With rev-vdW-DF2, we obtain for TaHCp adsorbed on Si-terminated TaSi2(10-12) a d_min(Ta–Si), adsorbate Ta to surface Si of 2.55 Å, a shortest adsorbate-surface Ta-Ta bond length of 2.87 Å, a d_min(H–Ta), adsorbate H to surface Ta of 1.96 Å, a r_max(Ta–C), adsorbate-internal bonds of 2.43 Å, a maximum C–C bond distance in the adsorbate of 1.43 Å and an adsorbate Ta–H bond length of 1.86 Å.